According to r2SCAN on r2SCAN+rVV10 geometries, one H2 molecule in phosphorus-doped oxide (PSG) with 1 P per 8 Si (Si32P4O74 cell) (at one cell's lowest site, centred 2.94 Å from the nearest atom of the undisturbed glass, closest contact H to O 2.75 Å) (remark: not checked against measurements; the glass is a bond-switching model) has an incorporation energy E_inc (free-gas reference, negative means bound) of -0.05 eV.